Computed values

Q: What does PET-MAD-S 1.6 (machine-learned potential) give for Nb2Zr2C3N (R-3m)?
A: The lowest Γ-point phonon frequency excluding acoustic modes (imaginary reported as negative) is 91.83 cm⁻¹.